Computed values

A (010)-oriented surface of In3Al2GaP3As3 (#8) (12.3 Å thick film) was studied in DFT-r2SCAN, where its IP equals 5.46 eV.
Within DFT-r2SCAN, the (11-20) surface of Zn2SeS (P3m1) (9.7 Å film) is found to have an IP of 6.12 eV.
Within HSE06@PBE, a two-dimensional crystal of ordered W0.5Mo0.5O2 (#8) (1L) is found to have an IP of 6.91 eV.
Within r²SCAN+rVV10, a (010)-oriented surface of Ga3As2Sb (#44) (18.8 Å thick film) is found to have an IP of 4.81 eV.